Computed values

LDA gives the magnesium cadmium zinc oxide MgCdZn2O4 [Amm2] (remark: doubtful: it includes the strain energy of another functional's geometry) a ΔE_f of -1.85 eV per atom.
r²SCAN predicts that Nb3AsP2 [Imm2] has a ΔE_f of -1.00 eV per atom.
GGA-PBEsol predicts that HfW3O8 [C2/m] has a ΔE_f of -2.27 eV per atom.
r²SCAN predicts that GeSn4SiN8 [Pm] (remark: doubtful: it includes the strain energy of another functional's geometry) has a ΔE_f of -0.03 eV per atom.